DFT results

barium copper silicide BaCu2Si (space group R3m); MACE-MPA-0 (machine-learned potential); lowest zone-center optical phonon frequency (negative if imaginary) 50.97 cm⁻¹
Mn-Ir-Al compound MnIr2Al4 (space group R-3m); MACE-MPA-0 (machine-learned potential); mean atomic volume 15 Å3/atom
Pd-Co-Cu compound PdCoCu4 (space group Pmmm); SevenNet-l3i5 (machine-learned potential) (remark: without LO-TO splitting); ω_max(Γ) 284 cm⁻¹
In8Bi2AsP3 (space group Pm); r2SCAN meta-GGA; length of lattice vector a 6.979 angstrom; lattice parameter b 3.994 angstrom; unit-cell parameter c 12.85 angstrom; D_calc 7.090 g/cm³; average nearest-neighbor distance 2.808 angstrom; β (conventional cell) 100.3 deg
Zn4S2SeTe (space group P3m1), -2% uniaxial strain along [0001]; HSE06@PBE; calculated Eg (direct) 1.241 eV
Co-Ni-Cu compound CoNiCu (space group P4/nmm); revTPSS; DOS within ~0.2 eV of EF 0.831 states/eV per atom; spin polarization near the Fermi level -59.48 %; largest on-site spin moment 1.721 μ_B
Pd3CoPtNi7 (space group Pmm2); MS-B86bl; DOS within ~0.4 eV of EF 1.062 states/eV per atom; spin polarization near the Fermi level -67.25 %; largest on-site spin moment 2.046 μ_B
hafnium tin platinum sulfide HfSnPtS6 (space group P3m1); rev-vdW-DF2; hole effective mass mh* harmonically averaged over directions 1.212 mₑ